| Crystal | Symmetry | Functional | B0 [GPa] |
|---|---|---|---|
| Au2Mg3Tm | Pmc2_1, No. 26 | r²SCAN | 74 |
| HO5PV | P-1, No. 2 | r2SCAN+U | 84 |
| O6Sn3W | P1, No. 1 | r²SCAN | 40 |
| PuGe3 | Pm-3m | r²SCAN | 81 |
| Cu2PTi | I4_1/amd, No. 141 | r²SCAN | 168 |
| Al2GaINa4O12Si3 | Cc, No. 9 | r²SCAN | 61 |
| orthorhombic palladium monosilicide | - | r²SCAN | 163 |
| LiMn16O32 | Pm, No. 6 | r2SCAN+U | 131 |
| L12 NbRu3 | Pm-3m, No. 221 | r²SCAN | 288 |
| KO7V3 | Pmmn, No. 59 | r²SCAN | 35 |
| MoNb2O6 | P2/c, No. 13 | r2SCAN+U | 187 |
| MoN2Zr | Pnma, No. 62 | r2SCAN+rVV10 | 300 |